compound  space group  system  theory  remark  computed widest gap near the Fermi level [eV]  computed gap between filled and empty levels [eV]  net spin moment of the cell [μB]  largest spin moment on one atom [μB]
NiLa2GeO6  No. 12  neutral point defect Li(i), 30-atom host supercell  r²SCANh  not the ground state  2.727  0.000  5  1.541